DFT (r2SCAN) run on molybdenum [No. 229], free-standing (111) nanofilm (thickness 1.37 nm), 15 atomic layers (remark: not checked against measurements) finished: excess energy with respect to bulk at 0 K = 0.467 eV per atom, effective surface energy γ_eff at 0 K (excess energy per nominal area) = 3.25 J m-2
scalar-relativistic PBE0 run on pair of neutral P and Ag atoms in vacuum, lowest electronic state found, head-on collision, by centre-of-mass energy (remark: not checked against measurements) finished: minimum interatomic separation R_min in a collision at 1 eV = 1.797 Å, minimum interatomic separation R_min in a collision at 3 eV = 1.690 Å, minimum interatomic separation R_min in a collision at 10 eV = 1.496 Å, minimum interatomic separation R_min in a collision at 30 eV = 1.267 Å, minimum interatomic separation R_min in a collision at 100 eV = 1.009 Å, minimum interatomic separation R_min in a collision at 300 eV = 0.788 Å
ωB97M-V/SMD//B3LYP-D4 with 12 explicit outer waters run on aqueous equilibrium [SiO2(C2H3O2)(OH)]²⁻ + C2H4O2 + H2O ⇌ [Si(C2H3O2)2(OH)4]²⁻, ligand, in any protonation state: acetate (remark: not checked against measurements, and ωB97M-V/SMD's mean absolute error on binding constants is 1.8 log units) finished: log K_eq at 25 °C = -1.8, standard reaction Gibbs energy at 25 °C = 10.2 kJ/mol
r2SCAN on HSE06 geometries run on diamond cubic Si [Fd-3m], B on Si's site next to interstitial Si, charge 0, spin 1/2, about Cs symmetry, nucleus: Si with 1 B at 1.98 Å and 3 Si at 2.36 to 2.53 Å, part of the defect, 1.98 Å from the atom with the most spin (remark: this charge is never the stable one; the isotropic part lacks core polarization) finished: ²⁹Si Fermi contact term = -32.4 MHz, ²⁹Si anisotropic hyperfine parameter b (with A∥ = a + 2b) = -10.8 MHz
HSE06 on r2SCAN geometries run on R3m-phase InGaZnO4 doped on the Zn site at Ti/(Ti + Zn) = 11.1 at.% (1.4×10²¹ Ti atoms/cm³), crystal with Ga and Zn in separate layers, periodic array of neutral dopants, at the undoped r2SCAN lattice, no spin-orbit coupling (remark: this method missed its lab check) finished: absorption-edge blueshift of the pristine host in the rigid-band approximation (RBA) at equivalent electron doping = 1.341 eV, rigid-band electron optical effective mass of the undoped host at equal carrier density = 0.455 m_0, unscreened plasma energy E_p for an equal density of conduction electrons in the frozen band structure of the undoped crystal = 2.03 eV
PBEsol on r2SCAN geometries run on silicon carbide [No. 186], two-layer Shockley-type stacking fault with the Zhdanov sequence (6,2) on (0001), 4H polytype, Zhdanov numbers counted towards the Si face, under 2% compressive biaxial strain in the plane (remark: not checked against measurements) finished: fault energy per unit area = 40.7 mJ/m²
PBE0-D3(BJ)//ωB97X-D3(BJ) run on appearance of Pb⁺ from gas-phase PbBr under electron impact (co-products: Br + 2 e⁻) (remark: not checked against measurements) finished: 0 K thermochemical threshold energy = 9.91 eV
rev-vdW-DF2//r2SCAN+rVV10 run on bare α-Al2O3(0001), reaction Al(Me2amd)* + H(Me2amd)(g) → Al(Me2amd)2* + H* (on O) (Me2amd = N,N'-dimethylacetamidinate) at a top Al atom (originally bonded to 3 O), 1.37 nm² cell (remark: not checked against measurements; a state may be metastable) finished: ligand uptake energy (negative = exothermic) = -2.62 eV
DFT (r2SCAN) run on zinc blende SiGe [No. 216], complex formed by a H interstitial defect and P incorporated on the Ge sublattice, an ordered alloy, charge 0, C3v symmetry finished: bond length r(H–Si) at the defect centre (64-site cell, one-point Brillouin-zone sampling) = 1.540 Å, average distance between the defect P and its 3 neighbouring Si atoms in a supercell of 64 lattice sites sampled at a single k-point = 2.316 Å, net integrated spin magnetization = 0 Bohr magnetons
HISS run on an O vacancy with added 2 F near the interface of orthorhombic Hf0.5Zr0.5O2(100) on amorphous SiO2, 0.7 Å into the orthorhombic Hf0.5Zr0.5O2 from interface 1 (remark: one site in one model; not checked against measurements) finished: total energy gain from adding 2 free F atoms, charge state 0 throughout = 11.83 eV, binding energy (positive if bound) relative to 2 free F atoms (Fermi level at the VBM of orthorhombic Hf0.5Zr0.5O2) = 1.19 eV, binding energy (positive if bound) relative to 2 free F atoms (Fermi level at mid-gap of orthorhombic Hf0.5Zr0.5O2) = 7.64 eV, binding energy (positive if bound) relative to 2 free F atoms (Fermi level at the CBM of orthorhombic Hf0.5Zr0.5O2) = 11.83 eV
rev-vdW-DF2 run on Cu on B's site in free-standing monolayer h-BN (remark: depends on the cell's size; a lower bound, as the guest's own compounds aren't counted; not checked against measurements) finished: defect formation energy in the neutral charge state, B-rich limit, bulk fcc Cu as the Cu reservoir = 7.48 eV, defect formation energy in the neutral charge state, N-rich limit, bulk fcc Cu as the Cu reservoir = 4.93 eV
ωB97X-D3(BJ) run on the gas-phase ligand exchange Al(CH3)2Cl + SiH3N(CH3)2 → Al(N(CH3)2)(CH3)2 + SiH3Cl finished: length of the first reactant's aluminum–chlorine bond undergoing reaction = 2.11 Å, MBO of the reacting Al–Cl bond in reactant 1 = 1.14, Hirshfeld partial charge on the Al atom of the first reactant = 0.58 e, length of the reacting Si–N bond in the second reactant = 1.72 Å, Mayer bond order of the reacting Si-N bond in the second reactant = 1.11, Si Hirshfeld charge (reactant 2) = 0.34 e